BaAlGe [P-6m2] was studied in DFT-r2SCAN, where its bulk modulus K equals 48 GPa. Within DFT-r2SCAN, K2Ba5Sb3As [Cmcm] is found to have a bulk modulus K of 19 GPa. Within DFT-r2SCAN, Mg2TiB6 [Pbam] is found to have a bulk modulus K of 172 GPa. Within r2SCAN+rVV10, TlBiTe2 [R-3m] is found to have a bulk modulus K of 35 GPa.